Simulation summary

| crystal | symmetry | method | direction-averaged plasma frequency [eV] |
|---|---|---|---|
| intermetallic SrCa2Ag | Cmcm, orthorhombic | r²SCAN, from the Fermi surface | 3.27 |
| alpha2-trititanium aluminide | - | r²SCAN, from the Fermi surface | 2.26 |
| Au2GeP2 | C2/m, monoclinic | r²SCAN, from the Fermi surface | 3.01 |
| Ir2In3 | P-3m1 | r²SCAN, from the Fermi surface | 5.38 |
| molybdenum indium nitride (Mo2InN) | P63/mmc, hexagonal | r²SCAN, from the Fermi surface | 3.99 |
| titanium tritelluride (TiTe3) | P21/m, monoclinic | r²SCAN, from the Fermi surface | 3.90 |
| TaNb2B2 | P4/mbm | r²SCAN, from the Fermi surface | 4.61 |
| Sr3Pd2 | R-3 | r²SCAN+rVV10, from the Fermi surface | 2.22 |